Simulation summary

GGA-PBE gives a (110) film of CoFe (about 10 Å thick, with Ti for the outermost Fe) a magnetic moment of 1.33 μB per atom.
HSEsol gives TiVO4 in #30 a magnetic moment of 0.17 μB per atom.
WC predicts that a (110)-oriented PtPdCo2 surface in #47 (6.5 Å thick layer) has a magnetic moment of 1.19 μB per atom.
r²SCAN gives a (110)-oriented Fe2CoMn surface in #123 (3.9 Å thick layer) a magnetic moment of 2.81 μB per atom.
PBE0 gives a sheet of NiO8ICl in R3 (2 layers) a magnetic moment of 0.18 μB per atom.
vdW-DF-cx gives CuInSnO4 in #74 a magnetic moment of 0.03 μB per atom.
GGA-PBEsol gives the (001) surface of CrB in Cmcm (11.6 Å film) a magnetic moment of 0.15 μB per atom.
GGA-PBE predicts that the (110) surface of beta-Cu2P2O7 in C2/m (10.4 Å film) has a magnetic moment of 0.18 μB per atom.